Q: What does DFT (r2SCAN) give for an O atom (bonded to 1 In and 2 Ga; 2.70 Å from the defect) at interstitial H (charge -1; as H on metal; nearest metals Ga at 1.7 Å, Ga at 1.8 Å, Ga at 2.5 Å, In at 2.8 Å and Ga at 3.2 Å) in InGaZnO4 quenched into the amorphous state at 270 K ps⁻¹ (remark: not checked against measurements; a learned potential made the glass; usually not the lowest form at this charge; includes a lasting rearrangement of the glass; without the cell's charged background, about 0.2 eV higher per unit of positive charge; with the core hole its sign may differ)?
A: The initial-state O 1s binding energy relative to the average for oxygen in the defect-free film is -0.07 eV and the O 1s binding energy shift in the initial-state approximation, relative to the same atom without the defect is -0.10 eV.